Q: What does HSE06 on r2SCAN+rVV10 geometries give for zinc blende GaN co-doped with 4.17% Sr and 4.17% Si on the cation sites (stress-free, Ga₄₄Sr₂Si₂N₄₈ SQS supercell, one configuration) (remark: not checked against measurements)?
A: The energy relative to the wurtzite phase is 37.4 meV per formula unit.

Q: What does LDA give for zinc blende AlN co-doped with 8.33% Ca and 8.33% Sn on the cation sites (stress-free, Al₄₀Ca₄Sn₄N₄₈ SQS supercell, one configuration) (remark: not checked against measurements)?
A: The energy relative to the wurtzite phase is 34.5 meV per formula unit.

Task: estimate the r2SCAN+rVV10 result for Ti/C co-substituted B1-Al₀.₇₅Sc₀.₂₅N (Ti on 8.33% of cation sites, C on 8.33% of anion sites) (stress-free, Al₃₂Sc₁₂Ti₄C₄N₄₄ SQS supercell, one configuration) (remark: this method missed its lab check).
Answer: energy relative to the wurtzite phase 118.1 meV per formula unit

Q: What does LDA give for zinc blende GaN with Mg on 25% of the cation sites and W on 8.33% of the cation sites (stress-free, one quasi-random Ga32Mg12W4N48 cell) (remark: not checked against measurements)?
A: The energy relative to the wurtzite phase is -24.8 meV per formula unit.